Calculated properties

Q: What does r²SCAN+rVV10 give for Hg2BeBr2Cl2 (No. 5)?
A: The volume is 25.9 Å³ per atom.

Task: estimate the r2SCAN result for Ti4W8Au3 (No. 139).
Answer: volume 16.1 Å³ per atom

Task: estimate the optB86b-vdW result for PbSn32S7F48 (No. 146).
Answer: volume 19.1 Å³ per atom

Q: What does r2SCAN give for RhIn2 (No. 123)?
A: The volume is 21.1 Å³ per atom.